{"formula": "Sc3AsS2", "sg": "Immm", "xc": "isotropic Eliashberg theory in r2SCAN", "isotropic Eliashberg Tc (r2SCAN, SOC-corrected where applicable) [K]": 0.6}
{"formula": "SrNi2Si2N", "sg": "I4/mmm", "xc": "isotropic Eliashberg theory in r2SCAN", "isotropic Eliashberg Tc (r2SCAN, SOC-corrected where applicable) [K]": 0.0}
{"formula": "hexagonal Al3Ni2La", "sg": "No. 191", "case": "spin-orbit: if heavy", "xc": "isotropic Eliashberg theory in r2SCAN", "isotropic Eliashberg Tc (r2SCAN, SOC-corrected where applicable) [K]": 2.0}
{"formula": "cubic Ti3AlN4", "sg": "No. 221", "xc": "isotropic Eliashberg theory in r2SCAN", "isotropic Eliashberg Tc (r2SCAN, SOC-corrected where applicable) [K]": 9.7}
{"formula": "orthorhombic ZrGeSi", "sg": "No. 63", "case": "spin-orbit: if heavy", "xc": "isotropic Eliashberg theory in r2SCAN", "isotropic Eliashberg Tc (r2SCAN, SOC-corrected where applicable) [K]": 0.0}
{"formula": "hexagonal BeCu4Nd", "sg": "No. 187", "xc": "isotropic Eliashberg theory in r2SCAN", "isotropic Eliashberg Tc (r2SCAN, SOC-corrected where applicable) [K]": 1.8}
{"formula": "tetragonal Tc2Si", "sg": "No. 139", "xc": "isotropic Eliashberg theory in r2SCAN", "isotropic Eliashberg Tc (r2SCAN, SOC-corrected where applicable) [K]": 1.0}
{"formula": "Dy2BC", "sg": "C2/m", "xc": "isotropic Eliashberg theory in r2SCAN", "isotropic Eliashberg Tc (r2SCAN, SOC-corrected where applicable) [K]": 0.2}
{"formula": "SrAgIn4", "sg": "Cmcm", "xc": "isotropic Eliashberg theory in r2SCAN", "isotropic Eliashberg Tc (r2SCAN, SOC-corrected where applicable) [K]": 0.7}
{"formula": "monoclinic Ti7Ga2O6", "sg": "No. 12", "xc": "isotropic Eliashberg theory in r2SCAN", "isotropic Eliashberg Tc (r2SCAN, SOC-corrected where applicable) [K]": 0.3}
{"formula": "LaRh3P", "sg": "I4mm", "xc": "isotropic Eliashberg theory in r2SCAN", "isotropic Eliashberg Tc (r2SCAN, SOC-corrected where applicable) [K]": 0.2}
{"formula": "La2PdGa3", "sg": "Pmc21", "case": "spin-orbit: if heavy", "xc": "isotropic Eliashberg theory in r2SCAN", "isotropic Eliashberg Tc (r2SCAN, SOC-corrected where applicable) [K]": 3.2}